Simulation summary

## V₆RhPt intermetallic (#200), Fe substitutional on Rh (Fe_Rh), substitution level 1/4
MS0 results
average DOS within approximately ±0.4 eV of the Fermi level: 0.932 states/eV per atom

## Ca₂PtAu intermetallic (#38), neutral antisite Pt on the Au sublattice (PtAu), 24-atom host supercell
r2SCAN results
average DOS within approximately ±0.4 eV of the Fermi level: 0.341 states/eV per atom

## Ba₂Pd₆BAs (#12)
r2SCAN results
average DOS within approximately ±0.4 eV of the Fermi level: 0.481 states/eV per atom

## D024 TiPd₃, Co substitutional on Pd (CoPd) (site 1 of 2), substitution level 1/36
HISS results
average DOS within approximately ±0.4 eV of the Fermi level: 0.178 states/eV per atom